Formula & System & Method & Remark & Result \\
\hline
free-standing (100) slab of polar orthorhombic (Pca21) ZrO$_2$ with 6 cation layers & polar axis c, 1×2 cell, bare, doped with 1 N for O and 1 F for O per 51 Å² cell, dopants in the middle layers & r²SCAN+rVV10 & not checked against measurements; the doped film is only metastable & ΔE$_{sol}$ for host + HF + NH$_3$ → N-doped host + H$_2$O 1.911 eV per N; absolute change in vacuum-level offset upon doping 0.14 eV \\
free-standing (001) slab of polar orthorhombic (Pca21) Hf$_{0.5}$Zr$_{0.5}$O$_2$ with 6 cation layers & polar axis c, Hf and Zr in alternate planes, 1×2 cell, with 2 × (OH⁻ added on the positive face and H⁺ added on the negative face), doped with 1 N for O and 1 F for O per 53 Å² cell, dopants in the middle layers & LDA on r²SCAN+rVV10 geometries & not checked against measurements & ΔE$_{sol}$ for host + HF + NH$_3$ → N-doped host + H$_2$O 1.735 eV per N \\